DFT results

Task: estimate the G₀W₀@r2SCAN (with r2SCAN's spin-orbit coupling added) result for ZrSe₂Cl₂ (C2/m).
Answer: calculated direct QP gap (G₀W₀+SOC) 2.24 eV and calculated direct QP gap minus fundamental QP gap (G_0W_0, SOC included) 0.07 eV

Task: estimate the G₀W₀@r2SCAN (with r2SCAN's spin-orbit coupling added) result for CsAgTe (Pmma).
Answer: calculated direct QP gap (G₀W₀+SOC) 2.79 eV and calculated direct QP gap minus fundamental QP gap (G_0W_0, SOC included) 0.00 eV

Q: What does G₀W₀@r2SCAN (with r2SCAN's spin-orbit coupling added) give for CsSnIBr₂ (P4/mbm)?
A: The calculated direct QP gap (G₀W₀+SOC) is 1.31 eV and the calculated direct QP gap minus fundamental QP gap (G_0W_0, SOC included) is 0.00 eV.

Q: What does G₀W₀@r2SCAN (with r2SCAN's spin-orbit coupling added) give for Ba₂Zn₃As₂O₂ (I4/mmm)?
A: The calculated direct QP gap (G₀W₀+SOC) is 1.19 eV and the calculated direct QP gap minus fundamental QP gap (G_0W_0, SOC included) is 0.04 eV.

Task: estimate the G₀W₀@r2SCAN (with r2SCAN's spin-orbit coupling added) result for InOBr (Pmmn).
Answer: calculated direct QP gap (G₀W₀+SOC) 4.23 eV and calculated direct QP gap minus fundamental QP gap (G_0W_0, SOC included) 0.13 eV

Q: What does G₀W₀@r2SCAN (with r2SCAN's spin-orbit coupling added) give for Li2La2AsI5 (Cmmm)?
A: The calculated direct QP gap (G₀W₀+SOC) is 0.69 eV and the calculated direct QP gap minus fundamental QP gap (G_0W_0, SOC included) is 0.05 eV.

Q: What does G₀W₀@r2SCAN (with r2SCAN's spin-orbit coupling added) give for RbCl₃ (P4/mmm)?
A: The calculated direct QP gap (G₀W₀+SOC) is 4.43 eV and the calculated direct QP gap minus fundamental QP gap (G_0W_0, SOC included) is 0.00 eV.

Q: What does G₀W₀@r2SCAN (with r2SCAN's spin-orbit coupling added) give for matlockite-type lead bromide fluoride?
A: The calculated direct QP gap (G₀W₀+SOC) is 4.00 eV and the calculated direct QP gap minus fundamental QP gap (G_0W_0, SOC included) is 0.00 eV.